Computed values

## Ni2In-type Mn2Sn, in the ferromagnetic phase
r2SCAN results
density of states within about 0.4 eV of the Fermi level: 0.618 states/eV per atom
spin polarisation near the Fermi level: -50.54 %
largest spin moment on one atom: 3.525 μB

## Fe3Sn4 [C2/m, #12], pressure: 1.5 GPa
PBEsol results
density of states within about 0.4 eV of the Fermi level: 0.701 states/eV per atom
largest spin moment on one atom: 2.063 μB